Simulation summary

| compound | symmetry | functional | mixing energy relative to TaPd$_{2}$Au and TaNi$_{2}$Au in the I4/mmm structure [meV/atom] |
|---|---|---|---|
| TaNiPdAu | F222 | EAM (force field) | 32.11 |